Calculated properties

1. GeS₂ (amorphous), reaction S-S + H2 → S-H + H-S of one molecule with one S-S bond, at one 2.05 Å bond picked for a low transition state and as typical, with the attacked S bonded to 1 S and 1 Ge, and the leaving S to 1 S and 1 Ge at an angle of 100° to the bond: r2SCAN+rVV10 (remark: this method missed its lab check on reaction energies; a learned potential made the glass; includes a lasting rearrangement of the glass) ΔEr with respect to the isolated gas molecule and the empty glass host (exothermic if < 0) -0.46 eV